Calculated properties

Compound & Symmetry & Case & Theory & Remark & Result & experimental value \\
\hline
K4MnO4 & P-1, no. 2 & - & r2SCAN+U & the magnetic order is undecided & highest magnetic moment on any atom 2.40 μ_B; saturation magnetization 0.21 T; energy by which FM order is favored over the best competing order 0.0 meV per magnetic atom & - \\
Rh5Y(11-22) & P6/mmm, no. 191 & - & r²SCAN & - & vacuum work function 4.33 eV & - \\
Pd5Si2 & C2/c & (20-1) surface & r²SCAN & - & γ_surf 1.50 J/m² & - \\
Be35MoO36 & P3m1 & - & r²SCAN & - & highest magnetic moment on any atom 1.87 μ_B; saturation magnetization 0.09 T & - \\
LaMn4Si4Y3 & P4mm, no. 99 & - & r²SCAN & - & formation energy per atom -0.65 eV atom⁻¹ & - \\
HfO24Sr8Ti7 & I4mm, no. 107 & - & r2SCAN+U & - & magnetic moment 0.00 μB/atom & - \\
thorium tetraboride & P4/mbm, no. 127 & - & r2SCAN+rVV10 & - & ρ 8.45 g cm⁻³; energy above the convex hull of competing phases -139 meV per atom; cohesive energy per atom 6.98 eV atom⁻¹; density of states at the Fermi energy 0.21 per eV per atom & density = 8.45 g/cm³ (ThB4 type, theoretical, from lattice), cohesive energy = 6.38 eV per atom (tetragonal, atomization energy from thermochemical data at 298 K) \\
Ga4La3(11-20) & R-3, no. 148 & - & r²SCAN & - & vacuum work function 3.07 eV & - \\